Computed values

[DFT-HSE06] BaPdSn2 [#166]: near-Fermi-level density of states (DOS, window half-width ≈ 0.2 eV) = 0.316 states/eV per atom, ⟨vF⟩ = 7.268 10⁵ m/s
[r²SCAN+D3(BJ)] 8H-ZnS [#186], -3.6% isotropic strain within the (10-10) plane: calculated band gap Eg = 2.8 eV; vs experiment: unstrained ZnS (8H, P63mc): band gap = 3.83 eV
[DFT-HSE06] HfZnGa2 [#123]: formation energy = -0.4 eV atom⁻¹
[HSE12s] LaRu2Si2N [#139], uniaxial [110] strain of +3%: calculated band gap Eg = 0.0 eV
[DFT (LDA)] Ga2TeS [R3m]: mean atomic volume = 21 Å³/atom
[HISS+SOC] Ge4PbC3 [#156]: mean atomic volume = 16 Å³/atom
[DFT-r2SCAN] Y2ScAg3O6 [C2/m] (remark: doubtful): hole effective mass (harmonic mean over directions) = 0.812 m0
[AM05] V2Al3Zn3 [C222]: net magnetization = 0.0 μB per atom
[MACE-MPA-0 (machine-learned potential)] Rb2CsTcO4 [I-4]: mean atomic volume = 23 Å³/atom
[SCAN] Co3ZnAl2 [#123]: near-Fermi-level density of states (DOS, window half-width ≈ 0.2 eV) = 0.302 states/eV per atom
[DFT-PBEsol] FeMn4 [I4/m] (remark: not the ground state; doubtful): formation energy = 0.0 eV atom⁻¹
[DFT-PBEsol] K2RbScI6 [R3], on the lattice of K2RbYI6: mean nearest-neighbour distance = 3.087 Å, mean distance between the scandium site and the 6 closest atoms = 2.889 Å